Simulation summary

Q: What does HSE06 ΔSCF on r²SCAN+rVV10 geometries give for an O atom (in C5H5O3Ru; bonded to 2 O) of the adsorbed product of the step O-Ru(C5H5)* + O3 → O-Ru(C5H5O3)* (earlier: RuCp2 binds at O-H and loses Cp as CpH) on (101) face of alpha-cristobalite SiO2 carrying 4.9 hydroxyls per square nanometre as single silanols (0.61 nm⁻² coverage) (remark: its lab check passed, but had no case like this; the product may have lower forms; less sure, as electrons probably drifted into a level that the hole pulls down)?
A: The BE(O 1s) relative to E_vac of the surface prior to adsorption (single-line experimental calibration) is 540.48 eV and the ΔBE(O 1s) vs. the substrate peak is 2.53 eV.

Task: estimate the r2SCAN result for an Co atom dissolved interstitially in amorphous GeSe (averaged over the lowest-energy site in each cell) (remark: not checked against measurements; a learned potential made the glass; an electronic state is unsure; charge or spin leaves the guest in some cells).
Answer: donor level (+1/0) above Ev 0.30 eV

Task: estimate the r²SCAN+rVV10 with HSE06 band edges result for a Li substitutional on Mo (Li_Mo) in 2H-MoSe2 (Δμi = 0 for all elements, relative to the elemental phases) (remark: not checked against measurements).
Answer: formation energy (EF = Eg/2) 3.33 eV and most stable charge state with the Fermi level at midgap -1 e

Task: estimate the r2SCAN result for a Ga atom (bonded to 5 O; to 4 O without the defect; 1.87 Å from the defect) at an O vacancy (charge +2; the missing O was bonded to 3 Ga; nearest metals Ga at 1.9 Å, Ga at 1.9 Å, Ga at 2.1 Å, Ga at 3.2 Å and Zn at 3.5 Å) in Ga-Zn-O in the amorphous phase (Ga:Zn at. ratio 2:1) (remark: not checked against measurements; a learned potential made the glass; includes a lasting rearrangement of the glass; without the cell's charged background, about 0.2 eV higher per unit of positive charge; with the core hole its sign may differ).
Answer: initial-state gallium 1s core-electron binding energy minus its mean value in the film without defects 0.20 eV and ΔEB(Ga 1s, initial state) with respect to the same site in the defect-free cell -0.22 eV